Calculated properties

W4Co8NiPt3 (I4/mmm) / MACE-MPA-0 (machine-learned potential) / ΔEf -0.06 eV atom⁻¹
Ca2SrTe3 (Immm), (0 0 1) face, 20.4 Å thick / HSE06 / calculated lowest direct band-gap energy E_dir 2.054 eV
AgPtO2 (C2/m) / r2SCAN / a 10.63 Å / cell parameter along the b axis 3.081 Å / lattice parameter c 6.453 Å
MoW2S4Te2, Te_S^0 (site 4 of 4) in a sheet, 27-atom supercell / HSE06 (remark: doubtful) / ionisation energy 5.14 eV
Bi2Lu2Cs2S (I4/mmm), V_Lu^0, 35-site supercell, all Δμ = 0 relative to the elemental phases / PBEsol / E_f 2.90 eV
SrCaSn (F-43m), (110) surface, 8.2 Å film / HSEsol / ionisation energy 3.48 eV
In2Ag3Au3 (P3m1) / TM / electronic DOS in a window of about ±0.4 eV centered on the Fermi energy 0.332 states/eV per atom
ordered Hf0.75Ti0.25ZrO (P3m1) / MACE-MPA-0 (machine-learned potential) / C44 76.97 GPa / highest Γ-point phonon frequency of the simulation cell 343.7 cm-1 / E_mix (ref. HfZrO and TiZrO, both P3m1) -2.823 meV/atom / Voigt-Reuss-Hill Poisson ratio ν_VRH 0.323 / polycrystalline longitudinal sound velocity 5.550 km s⁻¹ / aggregate shear-wave velocity VS 2.839 km s⁻¹
Pt2YMg4 (P4_2/mnm), V_Pt^0, 28-site supercell, all Δμ = 0 relative to the elemental phases / rev-vdW-DF2 (remark: doubtful: it includes the strain energy of another functional's geometry) / E_f 2.54 eV
ordered CdTe0.5Se0.5 (Pmc2_1) / PBEsol / average volume per atom 31.1 A^3/atom
Sn2CaTe3 (P-3m1) / PBEsol / electron effective mass m* 0.15 mₑ
NiAs-type nickel polonide / LDA / electronic DOS in a window of about ±0.2 eV centered on the Fermi energy 0.585 states/eV per atom / Fermi-surface average of vF 5.487 10⁵ m/s / G_Hill 38.82 GPa / polycrystalline Young's modulus (Hill) 103.8 GPa / C11 156.5 GPa / C12 82.52 GPa
sigma-Ni2P2O7 (P21/c) / r2SCAN+rVV10 (remark: not the ground state) / magnetic moment per atom 0.36 μB per atom
Ga2Zn2Eu (P4/nmm) / HISS (remark: doubtful) / electronic DOS in a window of about ±0.4 eV centered on the Fermi energy 0.307 states/eV per atom
CrMnAl2 (P4mm) / r2SCAN / electronic DOS in a window of about ±0.2 eV centered on the Fermi energy 0.363 states/eV per atom / Fermi-surface average of vF 3.009 10⁵ m/s
Fe (Fm-3m), (001) surface, 6.8 Å film / PBEsol (remark: doubtful) / magnetic moment per atom 2.49 μB per atom
VMnAl2 (F-43m), (110) surface, 12.4 Å film / HLE16 / maximum site-projected spin moment 4.179 μB
AlFe2Ti3 (P4/mmm), (1 0 1) face, 8.3 Å thick / MS0 / electronic DOS in a window of about ±0.2 eV centered on the Fermi energy 0.509 states/eV per atom
orthorhombic BeSiN2 (Pna21), Se substituting for Si, 1 in 8 / HSE06 / calculated maximum bandgap in the neighbourhood of the Fermi energy 4.064 eV / calculated HOMO-LUMO energy gap ΔEHL 4.064 eV
ordered BeGeP0.5SbAs0.5 (P1) / HSE06 / electron effective mass m* 0.29 mₑ
MgBaSiS4 (P2_1/m), V_S^0 (site 1 of 3), 28-site supercell, all Δμ = 0 relative to the elemental phases / GAM / E_f 2.26 eV
Zn2SiF8 (C2/m) / HSE06 / average volume per atom 11.1 A^3/atom
FeLaCN (P4/nmm), Mn_Fe, 1-in-8 replacement / PBEsol+DMFT / long-time d-shell moment in the paramagnet (maximum over sites) 1.266 μB / maximum instantaneous local moment of a d shell 2.326 μB
ZnHg2Cd3Te6 (P1) / MN12-SX / calculated maximum bandgap in the neighbourhood of the Fermi energy 1.072 eV / calculated HOMO-LUMO energy gap ΔEHL 1.072 eV